1. CuIr8 in No. 139: PET-OMat-S (machine-learned potential) ΔH_f 0.07 eV per atom
2. Al4Cu2Fe in No. 166, (0001) facet, film thickness 6.6 Å: MS-B86bl work function φ 4.44 eV
3. GaAg2S3 in No. 9, (010) facet, film thickness 6.0 Å: DFT (LDA) theoretical energy band gap 0.00 eV
4. GaCo5C2 in No. 71: MACE-MPA-0 (machine-learned potential) (remark: not the ground state) compression modulus 201 GPa